First-principles data

ferroelectric orthorhombic hafnium(IV) oxide, complex of substitutional Ta on the Hf site and the H interstitial, charge -2, C1 symmetry, atom: the defect's H, with 1 Ta, 3 O and 2 Hf as neighbours by r2SCAN -> Einstein frequency along the stiffest axis (all other atoms fixed) 1892 1/cm, ν̃_E (intermediate-stiffness axis, all other atoms fixed) 1309 1/cm, lowest vibrational wavenumber from the single-atom partial Hessian (all other atoms frozen) 843 1/cm
4H-carborundum (P6₃mc), complex of substitutional Al on the Si site and the O interstitial, 4H polytype, charge 0, Cs symmetry, atom: the defect's O, with 1 C, 1 Si and 1 Al as neighbours by r2SCAN -> Einstein frequency along the stiffest axis (all other atoms fixed) 920 1/cm, ν̃_E (intermediate-stiffness axis, all other atoms fixed) 654 1/cm, lowest vibrational wavenumber from the single-atom partial Hessian (all other atoms frozen) 301 1/cm